DFT results

Task: estimate the HSE06+D3 result for monoclinic TiSe2I2 in No. 12.
Answer: mean distance from the Ti site to its 8 nearest neighbours 2.753 Å